DFT results

With r²SCAN+U, we obtain for iron(II) diphosphate [#31] a density of 2.64 g/cm³ and an energy above competing phases of 81 meV/atom.
With r²SCAN+rVV10, we obtain for Ra2CdAs2 [#72] a density of 6.87 g/cm³, an energy above competing phases of 14 meV/atom and a cohesive energy of 3.18 eV/atom.
With DFT-r2SCAN, we obtain for FePdCu [#156] a density of 9.55 g/cm³, a cohesive energy of 4.21 eV/atom and a states at Fermi level of 0.473 per eV per atom.
With DFT-r2SCAN, we obtain for lithium tetrahydridoborate [#121] a density of 0.79 g/cm³ and a cohesive energy of 3.20 eV/atom. As measured, LiBH4 (phase not stated) has a density of 0.66 g/cm³ (298 K, orthorhombic).
Calculations on Li6RhBr8 [#139] with r²SCAN+rVV10 yield a density of 4.11 g/cm³, an energy above competing phases of 43 meV/atom and a cohesive energy of 3.27 eV/atom.
With DFT-r2SCAN, we obtain for InTaSe2 [#187] a density of 8.28 g/cm³, an energy above competing phases of 24 meV/atom, a cohesive energy of 4.57 eV/atom and a states at Fermi level of 0.36 per eV per atom.
With DFT-r2SCAN, we obtain for Y4Ni4Si7 [#63] a density of 5.27 g/cm³, an energy above competing phases of 33 meV/atom, a cohesive energy of 5.37 eV/atom and a states at Fermi level of 0.43 per eV per atom.
With DFT-r2SCAN, we obtain for FeC2N4H2 [Pnnm] a density of 2.38 g/cm³, an energy above competing phases of 175 meV/atom and a cohesive energy of 4.83 eV/atom.
With DFT-PBE, we obtain for ThPtSn [F-43m] a density of 11.43 g/cm³, an energy above competing phases of -99 meV/atom and a cohesive energy of 6.06 eV/atom.
With DFT-r2SCAN, we obtain for Kurrol's salt (sodium metaphosphate) [#14] a density of 2.62 g/cm³, an energy above competing phases of 10 meV/atom and a cohesive energy of 4.99 eV/atom. When NaPO3 (P21/c) is measured, the density is 2.5 g/cm³ (Kurrol's salt, monoclinic, single crystal, pycnometry or flotation).
Calculations on K2ThBi2 [#166] with r²SCAN+rVV10 yield a density of 6.03 g/cm³, an energy above competing phases of 193 meV/atom and a cohesive energy of 3.12 eV/atom.
Calculations on Cs2Fe2O3F2 [#167] with DFT-r2SCAN yield a density of 3.66 g/cm³ and a cohesive energy of 4.50 eV/atom.
Calculations on SrEu(SO3)2 [#6] with r²SCAN+rVV10 yield a density of 4.83 g/cm³, an energy above competing phases of 88 meV/atom and a cohesive energy of 5.14 eV/atom.
Calculations on RbAgCu2F6 [P4/nbm] with DFT-r2SCAN yield a density of 5.45 g/cm³, an energy above competing phases of 19 meV/atom and a cohesive energy of 3.63 eV/atom.
With DFT-PBE, we obtain for Ba2GeSe4 [#11] a density of 4.89 g/cm³, an energy above competing phases of -40 meV/atom and a cohesive energy of 3.94 eV/atom.
With r²SCAN+U, we obtain for FeSbOF6 [#5] a density of 3.82 g/cm³.